First-principles data

Pt$_3$Ag$_2$ intermetallic in R-3m; rev-vdW-DF2 (remark: doubtful: it includes the strain energy of another functional's geometry); formation energy 0.0 eV per atom